* lead mercury zinc telluride (PbHgZnTe3) in I4mm, at 4 GPa: r2SCAN change in cell volume -7.033 %